Computed values

Ag2GaBSSe3 (No. 1), -1% biaxial strain in the (001) plane by r2SCAN => lowest zone-centre optic mode frequency (negative when imaginary) 31.43 cm-1, orientationally averaged electronic relative permittivity ε_r,∞ 7.660, n_avg (long-wavelength limit, mean over directions) 2.768
ScRhPt2 (No. 123), +2% uniaxial strain along [100] by PET-OMat-S (machine-learned potential) (remark: without LO-TO splitting) => highest Γ-point phonon frequency 231 cm-1
ordered Cd0.5Zn0.5S0.75Se0.25 (No. 35), +1.2% uniaxial strain along [010] by r2SCAN+D3(BJ) => orientationally averaged electronic relative permittivity ε_r,∞ 5.752, n_avg (long-wavelength limit, mean over directions) 2.398
TiGaTa2C4 (No. 10) by PBEsol => theoretical energy gap 0.0 eV
ordered BaS0.75Se0.25 (No. 221) by PET-MAD-S 1.6+D3(BJ) (machine-learned potential) => B_0 44 GPa
ordered RaFe2As0.5P1.5 (No. 38) by r2SCAN => atomic volume 19 Å³/atom
HfNbZnIn (P4mm) by PBEsol (remark: without LO-TO splitting) => highest Γ-point phonon frequency 224 cm-1
Nb3Fe2Pd (P4/mmm) by LDA => net magnetization 0.3 μB/atom
Ti4Se5 (No. 87) by HISS => theoretical energy gap 0.0 eV
CuBS2 (I-42d), +4.5% uniaxial strain along [001] by PBEsol => average transverse strain -1.402 %
ordered Mg0.375Cd0.125Zn0.5Te (No. 156) by PBEsol => theoretical energy gap 1.0 eV
Al2B4N3P3 (No. 21) by r2SCAN => unit-cell edge length a 4.503 Å, lattice parameter b 13.43 Å, c 4.058 Å, density ρ 3.142 g/cm³, ⟨d_NN⟩ 1.767 Å, shortest P nearest-neighbour distance 2.011 Å
Nb6IrNi (No. 200) by rev-vdW-DF2 => mean density of states in a window of roughly ±0.2 eV centred on E_F 0.809 states/eV per atom
Zr3NiO (No. 63), +2% biaxial strain in the (001) plane, other dimensions held by PBEsol+DMFT => largest paramagnetic-state d-shell local moment at long times 0.039 μB, maximum instantaneous local moment of a d shell 1.062 μB, m*/m_band 1.062
TlHgRhI6 (No. 149) by r2SCAN => electron effective mass m* 0.56 m_0
PtSnS (No. 29) by PET-MAD-S 1.6 (machine-learned potential) => θ_D^el 322.3 K